DFT results

DFT-PBE run on aluminum antimonide [F-43m], neutral aluminum vacancy, 32-atom cell, Sb-rich finished: defect formation enthalpy ΔHf = 2.38 eV
DFT-PBEsol run on Sc5Al2N7 [C2/m], neutral Sc vacancy (site 2 of 3), 42-atom cell, from the pure elements finished: defect formation enthalpy ΔHf = 9.12 eV